First-principles data

Within DFT (PBEsol), Pd8Ge3Si in Pmm2 is found to have a formation energy of -0.5 eV per atom.
Within DFT (PBEsol), Cd2Ge2SSeTe2 in Pmm2 (remark: doubtful: it includes the strain energy of another functional's geometry) is found to have a formation energy of -0.3 eV per atom.
beta-platinum dioxide in Pnnm was studied in DFT-LDA (remark: doubtful: it includes the strain energy of another functional's geometry), where its formation energy equals -0.9 eV per atom. When PtO2 (phase not stated) is measured, the formation enthalpy is -133.98 kJ/mol (298 K).
Within optB88-vdW, PtIrCu2 in R3m is found to have a formation energy of 0.0 eV per atom.
MgCuO2 in Cm was studied in rev-vdW-DF2, where its formation energy equals -1.6 eV per atom.
Within MACE-MPA-0+D3(BJ) (machine-learned potential), zirconium silicate (ZrSiO4) in Pmc2_1 is found to have a formation energy of -3.1 eV per atom. In the lab, ZrSiO4 (phase not stated) shows a formation enthalpy of -2033.4 kJ/mol (298 K).
Within DFT (PBEsol), InAlPSb in R3m is found to have a formation energy of -0.2 eV per atom.
Within PET-OMat-S (machine-learned potential), FeNi4S8 in R-3m is found to have a formation energy of -0.2 eV per atom.
Within SCAN, NbSiC2 in Ima2 (remark: doubtful: it includes the strain energy of another functional's geometry) is found to have a formation energy of 0.1 eV per atom.
magnesium germanium arsenide (MgGeAs2) in Pna2_1 was studied in DFT (PBE) (remark: doubtful: it includes the strain energy of another functional's geometry), where its formation energy equals -0.3 eV per atom.
Within PET-OMat-S (machine-learned potential), RhNi2Fe3 in P3m1 is found to have a formation energy of 0.0 eV per atom.
Within DFT (PBEsol), In2GaN2As in Imm2 is found to have a formation energy of 0.0 eV per atom.
CaSrSn2Se6 in Imm2 was studied in r2SCAN meta-GGA, where its formation energy equals -1.0 eV per atom.
Pb2TiSnO6 in P4/mmm was studied in DFT-LDA (remark: doubtful: it includes the strain energy of another functional's geometry), where its formation energy equals -2.1 eV per atom.
Within DFT (PBEsol), Na2Zr3Cl8 in R3m is found to have a formation energy of -1.7 eV per atom.
Within r2SCAN meta-GGA, PZT 50/50 (Pb2ZrTiO6) in P4/mmm is found to have a formation energy of -2.6 eV per atom.
GeGaSb3Te7 in P3m1 was studied in rev-vdW-DF2, where its formation energy equals -0.1 eV per atom.
Within SevenNet-l3i5 (machine-learned potential), AgTiS2 in R3m is found to have a formation energy of -0.9 eV per atom.
Within DFT-LDA, cubic CaRuO3 in Pm-3m (remark: doubtful: it includes the strain energy of another functional's geometry) is found to have a formation energy of -2.2 eV per atom.
Within PBE+D3, Cd6S2Se3Te in P31m (remark: doubtful: it includes the strain energy of another functional's geometry) is found to have a formation energy of -0.6 eV per atom.
LaH2F in P6/mmm was studied in DFT-LDA, where its formation energy equals -1.7 eV per atom.
Within MACE-MPA-0 (machine-learned potential), Cu2Zn3O5 in R3m is found to have a formation energy of -1.2 eV per atom.
Within DFT (PBE), HfGeSi2O8 in I-4m2 is found to have a formation energy of -2.4 eV per atom.
CsPtGe3 in I4mm was studied in DFT-LDA, where its formation energy equals -0.2 eV per atom.